Simulation summary

HgSiN2 (P-6m2); vdW-DF; wavenumber of the lowest-lying optical phonon at the Brillouin zone centre (negative if imaginary): -191.6 cm-1
TiNb2Si6 (C222); PBE; formation energy from the elements: -0.56 eV per atom